Within RPBE, Ru-for-Si substitution at the Σ11 (113)[1$\bar{1}$0] symmetric tilt grain boundary in cubic fluorite-type CoSi$_2$ (one solute atom per 0.94 nm²) (remark: not checked against measurements; the solute relaxes over 1 Å off that site) is found to have a segregation energy from a substitutional site in bulk CoSi2 (negative if bound) (most stable site) of -1.00 eV.